First-principles data

KTcCl5 (space group P-1) by r2SCAN+rVV10 => hole mass 2° off [110] 2.8 m_0, hole mass 5° off [11̄0] 4.5 m_0